When La₅Co₂Au (I4/mcm, #140) is calculated with r2SCAN, the electrons per atom (filled shells, La 5d) is 2.3, the band centre from the Fermi level (filled shells, La 5d) is -1.56 eV, the electrons per atom (filled shells, La 4f) is 0.2, the band centre from the Fermi level (filled shells, La 4f) is -1.15 eV, the electrons per atom (filled shells, Co 3d) is 7.8 and the band centre from the Fermi level (filled shells, Co 3d) is -1.68 eV. When In5Te6 (C2/m) is calculated with r²SCAN+rVV10, the interband ε2 (3 eV) is 15 and the interband ε2 (5 eV) is 7.9. When HfVAs (Pnma, #62) is calculated with r2SCAN, the field gradient Vzz (Hf) is 5.68 ×10²¹ V/m², the field gradient's asymmetry (Hf) is 0.99, the quadrupole coupling size (Hf) is 463 MHz, the highest NQR line (Hf) is 88.8 MHz, the field gradient Vzz (V) is -2.73 ×10²¹ V/m² and the field gradient's asymmetry (V) is 0.06. We ran HSE06 on C₉H₁₃NO₄ (Cc, #9) and found that its calculated band gap is 4.32 eV.